La3IrGa (P-1) was studied in r²SCAN, where its worst-axis ρ<sub>0λ</sub> equals 41.3 ×10⁻¹⁶ Ω m². Within r²SCAN+rVV10, Bi₂CoHo₆ (#189) is found to have a worst-axis ρ<sub>0λ</sub> of 63.1 ×10⁻¹⁶ Ω m² and a current spin polarization of 53 %. tetragonal Ga<sub>2</sub>IrPtSr (P4/nmm, #129) was studied in r²SCAN, where its worst-axis ρ<sub>0λ</sub> equals 35.9 ×10⁻¹⁶ Ω m². Within r²SCAN, tetragonal CoIr<sub>4</sub>Sc<sub>5</sub> (P4/mmm, #123) is found to have a worst-axis ρ<sub>0λ</sub> of 28.3 ×10⁻¹⁶ Ω m² and a current spin polarization of 25 %. hexagonal CaPd<sub>2</sub>Sn (P6<sub>3</sub>/mmc, #194) was studied in r²SCAN, where its worst-axis ρ<sub>0λ</sub> equals 15.7 ×10⁻¹⁶ Ω m². Within r²SCAN, CaAu2ZnGa (I-4m2) is found to have a worst-axis ρ<sub>0λ</sub> of 15.7 ×10⁻¹⁶ Ω m². orthorhombic Al<sub>2</sub>CaZn<sub>5</sub> (Immm, #71) was studied in r²SCAN, where its worst-axis ρ<sub>0λ</sub> equals 18.1 ×10⁻¹⁶ Ω m². trigonal GaInLa<sub>2</sub>Ni<sub>4</sub> (P-3m1, #164) was studied in r²SCAN, where its worst-axis ρ<sub>0λ</sub> equals 18.3 ×10⁻¹⁶ Ω m². Within r²SCAN+rVV10, tetragonal La<sub>2</sub>Te (I4/mmm, #139) is found to have a worst-axis ρ<sub>0λ</sub> of 35.6 ×10⁻¹⁶ Ω m². Within r²SCAN, Pu2Ir3Zn (R-3m) is found to have a worst-axis ρ<sub>0λ</sub> of 18.1 ×10⁻¹⁶ Ω m². Within r²SCAN, monoclinic Ag<sub>2</sub>Sr<sub>3</sub>Zn<sub>2</sub> (C2/m, #12) is found to have a worst-axis ρ<sub>0λ</sub> of 37.3 ×10⁻¹⁶ Ω m². orthorhombic S<sub>6</sub>Ta<sub>3</sub>Te<sub>2</sub>W (Imm2, #44) was studied in r²SCAN+rVV10, where its worst-axis ρ<sub>0λ</sub> equals 926 ×10⁻¹⁶ Ω m². NiAs-type MnSb (P63/mmc) was studied in r²SCAN, where its worst-axis ρ<sub>0λ</sub> equals 16.6 ×10⁻¹⁶ Ω m² and its current spin polarization equals 62 %. Hf3Ni6P5 (Pmmn) was studied in r²SCAN, where its worst-axis ρ<sub>0λ</sub> equals 30.9 ×10⁻¹⁶ Ω m². orthorhombic Ge<sub>2</sub>NiSr (Cmcm, #63) was studied in r²SCAN, where its worst-axis ρ<sub>0λ</sub> equals 25.2 ×10⁻¹⁶ Ω m². orthorhombic FeMn<sub>3</sub>N (Cmmm, #65) was studied in r²SCAN, where its worst-axis ρ<sub>0λ</sub> equals 33.8 ×10⁻¹⁶ Ω m². Sc2MgPd2Zn2 (C2/m) was studied in r²SCAN, where its worst-axis ρ<sub>0λ</sub> equals 18.9 ×10⁻¹⁶ Ω m². Within r²SCAN, orthorhombic AgMgSc<sub>3</sub> (Cmcm, #63) is found to have a worst-axis ρ<sub>0λ</sub> of 28.2 ×10⁻¹⁶ Ω m² and a current spin polarization of -42 %. orthorhombic MgSn<sub>2</sub>Sr (Pnma, #62) was studied in r²SCAN, where its worst-axis ρ<sub>0λ</sub> equals 194 ×10⁻¹⁶ Ω m². Within r²SCAN, Ba2Ca4N (I4/mmm) is found to have a worst-axis ρ<sub>0λ</sub> of 495 ×10⁻¹⁶ Ω m². Mg2Au8Ge (Immm) was studied in r²SCAN, where its worst-axis ρ<sub>0λ</sub> equals 15.2 ×10⁻¹⁶ Ω m². LuPtIn (P-62m) was studied in r²SCAN, where its worst-axis ρ<sub>0λ</sub> equals 22.4 ×10⁻¹⁶ Ω m². Within r²SCAN, tetragonal GaMgRh<sub>4</sub>Zn<sub>2</sub> (P4/mmm, #123) is found to have a worst-axis ρ<sub>0λ</sub> of 10.6 ×10⁻¹⁶ Ω m². tetragonal Co<sub>2</sub>HfIn (P4/mmm, #123) was studied in r²SCAN, where its worst-axis ρ<sub>0λ</sub> equals 59.4 ×10⁻¹⁶ Ω m².